Calculated properties

We ran r2SCAN on Ti5Co6Ni in Immm and found that its states at the Fermi level per eV per atom of its element (Ti 3d) is 0.54, its states at the Fermi level per eV per atom of its element (Co 3d) is 0.29 and its states at the Fermi level per eV per atom of its element (Ni 3d) is 0.90. We ran r2SCAN on Ca3TaNb3N8 in R-3m and found that its states at the Fermi level per eV per atom of its element (Ca 3d) is 0.13, its states at the Fermi level per eV per atom of its element (Ta 5d) is 0.14, its states at the Fermi level per eV per atom of its element (Nb 4d) is 0.72 and its states at the Fermi level per eV per atom of its element (N 2p) is 0.12. We ran r2SCAN on Sc3Pt4In4 in Immm and found that its states at the Fermi level per eV per atom of its element (Sc 3d) is 0.45, its states at the Fermi level per eV per atom of its element (Pt 5d) is 0.14, its states at the Fermi level per eV per atom of its element (In 5s) is 0.036 and its states at the Fermi level per eV per atom of its element (In 5p) is 0.28. When La2Mg3Ru2 in C2/m is calculated with r2SCAN, the states at the Fermi level per eV per atom of its element (La 5d) is 0.54, the states at the Fermi level per eV per atom of its element (La 4f) is 0.050 and the states at the Fermi level per eV per atom of its element (Ru 4d) is 0.62. We ran r2SCAN+U on CaCr3(BO3)4 in R32 and found that its states at the Fermi level per eV per atom of its element (Ca 3d) is 0.022, its states at the Fermi level per eV per atom of its element (Cr 3d) is 0.87, its states at the Fermi level per eV per atom of its element (B 2p) is 0.012 and its states at the Fermi level per eV per atom of its element (O 2p) is 0.19. When Nb5Ir4Pt in P4/mmm is calculated with r2SCAN, the states at the Fermi level per eV per atom of its element (Nb 4d) is 0.93, the states at the Fermi level per eV per atom of its element (Ir 5d) is 0.39 and the states at the Fermi level per eV per atom of its element (Pt 5d) is 0.22. We ran r2SCAN on YMg2Pt2 in Cmc21 and found that its states at the Fermi level per eV per atom of its element (Y 4d) is 0.72 and its states at the Fermi level per eV per atom of its element (Pt 5d) is 0.15. We ran r2SCAN on YSc2Ga4 in I4/mmm and found that its states at the Fermi level per eV per atom of its element (Y 4d) is 0.96, its states at the Fermi level per eV per atom of its element (Sc 3d) is 1.05, its states at the Fermi level per eV per atom of its element (Ga 4s) is 0.025 and its states at the Fermi level per eV per atom of its element (Ga 4p) is 0.28. We ran r2SCAN on LiPd in P-6m2 and found that its states at the Fermi level per eV per atom of its element (Pd 4d) is 0.30. We ran r2SCAN on Ca2Pt7Si12 in P-3 and found that its states at the Fermi level per eV per atom of its element (Ca 3d) is 0.17, its states at the Fermi level per eV per atom of its element (Pt 5d) is 0.15 and its states at the Fermi level per eV per atom of its element (Si 3p) is 0.24. We ran r2SCAN on Zr2Au2In in P4/mbm and found that its states at the Fermi level per eV per atom of its element (Zr 4d) is 0.92, its states at the Fermi level per eV per atom of its element (Au 5d) is 0.092, its states at the Fermi level per eV per atom of its element (In 5s) is 0.036 and its states at the Fermi level per eV per atom of its element (In 5p) is 0.14. When Tb2Pd2Pb in P4/mbm is calculated with r2SCAN, the states at the Fermi level per eV per atom of its element (Tb 5d) is 0.71, the states at the Fermi level per eV per atom of its element (Pd 4d) is 0.13, the states at the Fermi level per eV per atom of its element (Pb 6s) is 0.027 and the states at the Fermi level per eV per atom of its element (Pb 6p) is 0.42. When La2ScCu in P4mm is calculated with r2SCAN, the states at the Fermi level per eV per atom of its element (La 5d) is 1.20, the states at the Fermi level per eV per atom of its element (La 4f) is 0.15, the states at the Fermi level per eV per atom of its element (Sc 3d) is 0.98 and the states at the Fermi level per eV per atom of its element (Cu 3d) is 0.10. When La4Sb3N2 in C2/m is calculated with r2SCAN+rVV10, the states at the Fermi level per eV per atom of its element (La 5d) is 0.20, the states at the Fermi level per eV per atom of its element (La 4f) is 0.079, the states at the Fermi level per eV per atom of its element (Sb 5s) is 0.007, the states at the Fermi level per eV per atom of its element (Sb 5p) is 1.00 and the states at the Fermi level per eV per atom of its element (N 2p) is 0.26. We ran r2SCAN on AcAu3Si in I4mm and found that its states at the Fermi level per eV per atom of its element (Ac 6d) is 0.84, its states at the Fermi level per eV per atom of its element (Ac 5f) is 0.099, its states at the Fermi level per eV per atom of its element (Au 5d) is 0.084 and its states at the Fermi level per eV per atom of its element (Si 3p) is 0.42. We ran r2SCAN on LaY4Sc in C2/m and found that its states at the Fermi level per eV per atom of its element (La 5d) is 1.09, its states at the Fermi level per eV per atom of its element (La 4f) is 0.11, its states at the Fermi level per eV per atom of its element (Y 4d) is 1.01 and its states at the Fermi level per eV per atom of its element (Sc 3d) is 0.86.